| Formula | Symmetry | System | Method | Remark | Result |
|---|---|---|---|---|---|
| rhombohedral Ge3Si7 | R3m | biaxially strained by +1.5% in the (0001) plane | DFT (LDA) | - | strain energy 5.826 meV/atom; average of the two in-plane principal stresses (tension taken as positive) 2.929 GPa |
| HZnOF | Pnma | +3% shear strain between [100] and [010] | hybrid DFT (HSE06) | - | frequency of the lowest Γ-point optical mode (negative values denote imaginary frequencies) 66.09 cm-1 |
| SnSi7 | R3m | -1% biaxial strain in the (0001) plane | GFN1-xTB (tight binding) | - | calculated band gap 0.00 eV |
| tetragonal MgBaO2 | P4/nmm | - | DFT (r2SCAN) | - | lattice constant a 3.935 angstrom; lattice parameter c 7.797 angstrom; crystallographic density Dx 5.325 g/cc; average nearest-neighbor distance ⟨dNN⟩ 2.189 angstrom |
| tetragonal FeTa5 | P4/mmm | biaxially strained by +1.2% in the (100) plane | PET-OMat-S (machine-learned potential) | - | frequency of the lowest Γ-point optical mode (negative values denote imaginary frequencies) 55.75 cm-1 |
| HfMnIrRh | F-43m | - | DFT (r2SCAN) | - | density of states within about 0.2 eV of the Fermi energy 0.297 states/eV per atom; mean Fermi speed 4.129 10⁵ m/s; DOS spin polarization near EF 45.41 %; largest on-site spin moment 4.162 μ_B |
| BaZnSi | P-6m2 | - | hybrid DFT (HSE06) | - | calculated band gap 0.00 eV |
| ZrMoSi2 | Pmm2 | - | PBEsol+DMFT | doubtful: differences from other cells or methods may come from unequal k-meshes, smearings or other settings | quasiparticle mass renormalization 1.064 |
| rhombohedral AcKTe2 | R-3m | - | DFT-PBEsol | - | largest normal-mode wavenumber at the simulation cell's Brillouin-zone center 126.5 cm-1 |
| orthorhombic Pt2Cr | Immm | - | hybrid DFT (HSE06) | not the ground state; doubtful | S-wave velocity of the polycrystalline material 2.790 km s⁻¹; θD^el 386.4 K |
| orthorhombic AlGa4Sb4As | Imm2 | - | DFT (LDA) | doubtful: the gap is so narrow that the bands may be inverted | harmonic mean of the directional hole effective masses 0.048 m0 |
| cubic AlAuYLi | F-43m | - | SCAN | - | average volume per atom 18.2 Å³ per atom |
| monoclinic Mg6TeS4Se | Cm | - | DFT-PBEsol | - | formation enthalpy -1.28 eV/atom |
| rhombohedral WScN3 | R3c | - | DFT (r2SCAN) | without LO-TO splitting | highest phonon wavenumber at q = 0 (without LO–TO splitting) 961 cm-1 |
| trigonal Al2CuPt2 | P3m1 | - | PET-OMat-S (machine-learned potential) | - | incompressibility 149 GPa |
| monoclinic InAlGaBP4 | Pm | - | DFT-PBEsol | - | calculated band gap 0.43 eV |